First-principles data

| crystal | case | method | remark | result |
|---|---|---|---|---|
| 5-layer-thick WS2 film stacked AbA-CaC-AcA-CaC-AbA | sites labeled bottom to top, uppercase for anions and lowercase for cations | optB86b-vdW | not checked against measurements | site-averaged electrostatic potential difference φ_2 − φ_1 (layers indexed bottom to top) 63.6 mV; site-averaged electrostatic potential difference φ_3 − φ_2 (layers indexed bottom to top) -0.1 mV; site-averaged electrostatic potential difference φ_4 − φ_3 (layers indexed bottom to top) 0.1 mV; site-averaged electrostatic potential difference φ_5 − φ_4 (layers indexed bottom to top) -63.6 mV |
| 5L-WSe2 in the AbA/BcB/AbA/CaC/AbA stacking configuration | sites labeled bottom to top, uppercase for anions and lowercase for cations | optB86b-vdW | not checked against measurements | site-averaged electrostatic potential difference φ_2 − φ_1 (layers indexed bottom to top) -39.3 mV; site-averaged electrostatic potential difference φ_3 − φ_2 (layers indexed bottom to top) 49.1 mV; site-averaged electrostatic potential difference φ_4 − φ_3 (layers indexed bottom to top) 49.4 mV; site-averaged electrostatic potential difference φ_5 − φ_4 (layers indexed bottom to top) -57.2 mV |
| a 5-layer stack of MoS2 in AbA CaC AbA BaB AcA stacking | sites lettered from the bottom, anions in capitals | rev-vdW-DF2 with spin-orbit coupling | not checked against measurements | site-averaged electrostatic potential difference φ_2 − φ_1 (layers indexed bottom to top) 70.0 mV; site-averaged electrostatic potential difference φ_3 − φ_2 (layers indexed bottom to top) -61.8 mV; site-averaged electrostatic potential difference φ_4 − φ_3 (layers indexed bottom to top) -1.4 mV; site-averaged electrostatic potential difference φ_5 − φ_4 (layers indexed bottom to top) -69.7 mV |
| 5-layer stack of GaSe in AbbA BccB CaaC AbbA BccB stacking | sites labeled bottom to top, uppercase for anions and lowercase for cations | HSE06 on r²SCAN+rVV10 geometries | not checked against measurements | site-averaged electrostatic potential difference φ_2 − φ_1 (layers indexed bottom to top) -6.8 mV; site-averaged electrostatic potential difference φ_3 − φ_2 (layers indexed bottom to top) -15.1 mV; site-averaged electrostatic potential difference φ_4 − φ_3 (layers indexed bottom to top) -16.3 mV; site-averaged electrostatic potential difference φ_5 − φ_4 (layers indexed bottom to top) -24.3 mV |
| 3-layer stack of InSe in AbbA CaaC AccA stacking | sites labeled bottom to top, uppercase for anions and lowercase for cations | LDA | not checked against measurements | site-averaged electrostatic potential difference φ_2 − φ_1 (layers indexed bottom to top) 31.5 mV; site-averaged electrostatic potential difference φ_3 − φ_2 (layers indexed bottom to top) -19.8 mV |
| 3-layer stack of WSi2N4 in AbBcBbA BcCaCcB AbBcBbA stacking | sites labeled bottom to top, uppercase for anions and lowercase for cations | rev-vdW-DF2 | not checked against measurements | site-averaged electrostatic potential difference φ_2 − φ_1 (layers indexed bottom to top) 137.1 mV; site-averaged electrostatic potential difference φ_3 − φ_2 (layers indexed bottom to top) -137.1 mV |
| 5-layer stack of BN in Ab Bc Ab Ca Ac stacking | sites labeled bottom to top, uppercase for anions and lowercase for cations | rev-vdW-DF2 | not checked against measurements | site-averaged electrostatic potential difference φ_2 − φ_1 (layers indexed bottom to top) 157.1 mV; site-averaged electrostatic potential difference φ_3 − φ_2 (layers indexed bottom to top) -134.1 mV; site-averaged electrostatic potential difference φ_4 − φ_3 (layers indexed bottom to top) -139.8 mV; site-averaged electrostatic potential difference φ_5 − φ_4 (layers indexed bottom to top) -30.8 mV |
| 4-layer stack of MoSi2N4 in AbBcBbA BcCaCcB CaAbAaC AbBcBbA stacking | sites labeled bottom to top, uppercase for anions and lowercase for cations | rev-vdW-DF2 with spin-orbit coupling | not checked against measurements | site-averaged electrostatic potential difference φ_2 − φ_1 (layers indexed bottom to top) 137.2 mV; site-averaged electrostatic potential difference φ_3 − φ_2 (layers indexed bottom to top) 137.4 mV; site-averaged electrostatic potential difference φ_4 − φ_3 (layers indexed bottom to top) 132.9 mV |
| 5-layer MoSe2 with AbA BcB CaC AbA BcB stacking | sites labeled bottom to top, uppercase for anions and lowercase for cations | r²SCAN+rVV10 | not checked against measurements | site-averaged electrostatic potential difference φ_2 − φ_1 (layers indexed bottom to top) -40.5 mV; interlayer electron transfer from layer 1 up to layer 2 1.42 ×10¹² cm⁻²; site-averaged electrostatic potential difference φ_3 − φ_2 (layers indexed bottom to top) -49.5 mV; interlayer electron transfer from layer 2 up to layer 3 1.51 ×10¹² cm⁻²; site-averaged electrostatic potential difference φ_4 − φ_3 (layers indexed bottom to top) -49.9 mV; interlayer electron transfer from layer 3 up to layer 4 1.51 ×10¹² cm⁻² |
| 3-layer stack of H-MoTe2 in AbA BcB CbC stacking | sites labeled bottom to top, uppercase for anions and lowercase for cations | rev-vdW-DF2 | not checked against measurements | site-averaged electrostatic potential difference φ_2 − φ_1 (layers indexed bottom to top) -45.4 mV; site-averaged electrostatic potential difference φ_3 − φ_2 (layers indexed bottom to top) -11.3 mV |
| AbbA BccB CaaC polytype of 3-layer GaS | sites labeled bottom to top, uppercase for anions and lowercase for cations | rev-vdW-DF2 with spin-orbit coupling | not checked against measurements | site-averaged electrostatic potential difference φ_2 − φ_1 (layers indexed bottom to top) -9.6 mV; site-averaged electrostatic potential difference φ_3 − φ_2 (layers indexed bottom to top) -22.9 mV |
| 3-layer stack of α-In2Se3 (fourfold side down) in AbBcA CbBaC AbBcA stacking | sites labeled bottom to top, uppercase for anions and lowercase for cations | r²SCAN+rVV10 | not checked against measurements; rough, as the gap is nearly or fully closed | site-averaged electrostatic potential difference φ_2 − φ_1 (layers indexed bottom to top) -862.1 mV; interlayer electron transfer from layer 1 up to layer 2 -11.16 ×10¹² cm⁻²; site-averaged electrostatic potential difference φ_3 − φ_2 (layers indexed bottom to top) -837.8 mV; interlayer electron transfer from layer 2 up to layer 3 -11.87 ×10¹² cm⁻² |
| a stack of α-In2Se3-type In2S3 (fourfold side up), α-In2Se3-type In2S3 (fourfold side down) and α-In2Se3-type In2S3 (fourfold side down) (bottom to top) in AcBbA BcCaB CaAbC stacking | sites lettered from the bottom, anions in capitals | r²SCAN+rVV10 | not checked against measurements; rough, as the gap is nearly or fully closed | site-averaged electrostatic potential difference φ_2 − φ_1 (layers indexed bottom to top) 108.1 mV; interlayer electron transfer from layer 1 up to layer 2 -1.74 ×10¹² cm⁻²; site-averaged electrostatic potential difference φ_3 − φ_2 (layers indexed bottom to top) -1436.5 mV; interlayer electron transfer from layer 2 up to layer 3 -5.02 ×10¹² cm⁻² |